Computed values

Compound, Symmetry, System, Functional, Remark, Result
La2RuAlO6, P4/mmm, -, DFT-PBE, -, electronic DOS in a window of about ±0.2 eV centered on the Fermi energy 0.283 states/eV per atom
Fe4As, P-43m, -, DFT-PBE, doubtful, electronic DOS in a window of about ±0.2 eV centered on the Fermi energy 1.096 states/eV per atom
CoFeMn2, Immm, "(001) biaxial strain, ε = +2.4%", DFT (LDA), -, electronic DOS in a window of about ±0.2 eV centered on the Fermi energy 1.514 states/eV per atom; ⟨vF⟩ 2.157 10⁵ m/s; spin polarisation in the vicinity of the Fermi level 30.97 %; maximum local spin moment 2.063 μB
BaSrGa8, C2/m, +1% uniaxial strain along [100], SCAN, -, electronic DOS in a window of about ±0.2 eV centered on the Fermi energy 0.239 states/eV per atom
NiFeMn2, P4/mmm, "(100) biaxial strain, ε = +1.5%", DFT-PBEsol, doubtful, electronic DOS in a window of about ±0.2 eV centered on the Fermi energy 1.405 states/eV per atom; ⟨vF⟩ 2.590 10⁵ m/s; E_strained − E_unstrained 5.984 meV/atom; mean in-plane stress σ∥ (positive = tensile) 6.031 GPa
CoCuGaSb, Pmc21, -1% biaxial strain in the (001) plane, DFT-PBEsol, -, electronic DOS in a window of about ±0.2 eV centered on the Fermi energy 0.337 states/eV per atom; E_strained − E_unstrained 0.839 meV/atom; mean in-plane stress σ∥ (positive = tensile) -0.829 GPa
SnSi6C3, Cm, under 3 GPa pressure, DFT-PBEsol, -, electronic DOS in a window of about ±0.2 eV centered on the Fermi energy 0.211 states/eV per atom
Zr2NbO6, I4/mmm, -, DFT-PBE, -, electronic DOS in a window of about ±0.2 eV centered on the Fermi energy 0.548 states/eV per atom